Simulation summary

At the RPBE ΔSCF on r²SCAN+rVV10 geometries level, a C atom (bonded to 2 C, and to 3 Cu of the surface; one of 2 alike) of intact adsorbed 3-hexyne on uncovered (111) face of copper (0.67 nm⁻² coverage) (remark: its lab check passed, but had no case like this) shows a binding energy of the C 1s photoemission line (zero at the Fermi level, calibrated using one measured line) of 283.73 eV. According to PBEsol ΔSCF on r²SCAN+rVV10 geometries, a C atom (bonded to 3 H and C; one of 9 alike) of intact adsorbed Ga(tBu)3 on α-cristobalite SiO2(101) with 4.9 single silanols per nm² (coverage 0.61 per nm²) (remark: its lab check passed, but had no case like this) has a C 1s BE (vs. E_vac of the adsorbate-free surface, one-point calibration to experiment) of 289.40 eV.